formula & symmetry & case & method & remark & result & lab value \\
\hline
Na3ScF6 & Ia-3 & - & r2SCAN meta-GGA & - & phonon frequency with the largest IR intensity 461 1/cm; band strength A of the most intense infrared absorption 1099 km/mol per formula unit; total IR intensity per unit volume 16.41 km/mol per Å³; ratio of strongest-line to total infrared intensity (I$_{max}$/I$_{tot}$) 49 %; highest Γ-point phonon frequency without LO–TO splitting 501 1/cm & - \\
Ba$_2$CdTaO$_6$ & Fm$\bar{3}$m & - & r²SCAN+D3 & - & calculated energy band gap 0.00 eV & - \\
Zr4CN2Cl2 & P-3m1 & - & Meep, on r²SCAN+D4 & - & extinction ratio of the wire grid at 193 nm 35.5 dB; wire-grid polarizer transmittance at 193 nm 29 % & - \\
DyPtIn & P$\bar{6}$2m & - & r²SCAN with the coupling to phonons & - & Sommerfeld constant γ from r2SCAN 11.46 mJ/(mol K²) & - \\
W7N & I4/m & (101) surface & r2SCAN meta-GGA & - & specific surface energy 3.04 J m⁻² & - \\
Ni3ZnAl2 & P4/mmm & - & r2SCAN meta-GGA & - & heat of formation -0.54 eV per atom & - \\
LaCuZnSb2 & P3m1 & - & HSE06 hybrid DFT & without spin-orbit coupling & calculated energy band gap 0.07 eV & - \\
K$_2$CuOsO$_6$ & I4/mmm & - & r²SCAN+U & - & heat of formation -1.35 eV per atom & - \\
IrPS & Pmn2$_1$ & temperature: 300 & HSE06 hybrid DFT & - & largest eigenvalue of the κ$_l$ tensor at 300 K (HSE06 + BTE) 97.81 W/m·K; isotopically pure mean κ$_L$ at 300 K (HSE06, BTE) 75.21 W/m·K; fractional four-phonon scattering rate Γ$_4$/Γ$_{tot}$ of heat-carrying phonons at 300 K from the HSE06 Boltzmann transport equation (BTE) 1.8 %; mean free path above which phonons carry half of the heat at 300 K (Boltzmann transport, HSE06) 260.3 nm; HSE06 lattice thermal conductivity in the a direction at 300 K from the phonon BTE 97.81 W/m·K; HSE06-BTE κ$_l$ ∥ b at 300 K 53.26 W/m·K & - \\
BaSrMgP$_2$ & Cmc2$_1$ & - & r²SCAN's bands fitted to HSE06's (with spin-orbit coupling) & - & bandgap of the input band structure (HSE06 with SOC) 1.79 eV & - \\
Li3Ti5N8 & R-3m & - & r2SCAN meta-GGA & - & mean atomic volume 9.3 Å³ per atom & - \\
AlGeF$_5$ & P2$_1$2$_1$2$_1$ & - & TASK & - & calculated offset of the lowest direct gap above the band gap from the TASK meta-GGA 0.00 eV & - \\
SrAlSn & Imm2 & - & r2SCAN meta-GGA & - & heat of formation -0.50 eV per atom & - \\
LaNb$_3$S$_6$ & P6$_3$22 & temperature: 300 & Boltzmann equation in PET-MAD, on a structure that the potential relaxed and DFT didn't & - & ratio of coherences' conductivity κ$_C$ to total lattice thermal conductivity at 300 K (Boltzmann equation, machine-learned force field) 2.05 %; Γ$_{4ph}$/Γ$_{total}$ of heat-carrying modes (300 K, BTE, ML potential) 5.2 %; MFP below which phonons contribute 50% of κ$_{lat}$ at 300 K (ML potential, BTE) 29.8 nm; κ$_{ph}$(300 K) along a from Boltzmann transport with a machine-learned force field 6.94 W/m·K; κ$_{ph}$,b (300 K, MLIP + BTE) 6.94 W/m·K; κ$_L$ along c at 300 K (MLIP-BTE) 4.25 W/m·K & - \\
h-magnesium oxide & - & temperature: 300 & r2SCAN meta-GGA & - & r2SCAN Boltzmann-transport lattice thermal conductivity κ$_l$ along the best-conducting direction at 300 K 128.95 W/m·K; isotopically pure average lattice thermal conductivity at 300 K (r2SCAN, BTE) 88.56 W/m·K; fractional four-phonon contribution to the inverse lifetime of heat-carrying phonons at 300 K from Boltzmann transport theory at the r2SCAN level 5.6 %; phonon MFP at 50% of cumulative κ$_L$ at 300 K from the Boltzmann transport equation with r2SCAN 87.9 nm; r2SCAN-BTE κ$_l$ ∥ a at 300 K 58.34 W/m·K; κ$_{ph}$(300 K) parallel to b from the Peierls–Boltzmann equation at the r²SCAN level 58.34 W/m·K & MgO (Fm-3m): thermal conductivity = 40 W/(m K) (298 K) \\
LiCaMgFeO4 & P2_1/m, monoclinic & - & r²SCAN+U+rVV10 & - & B$_0$ 104 GPa & - \\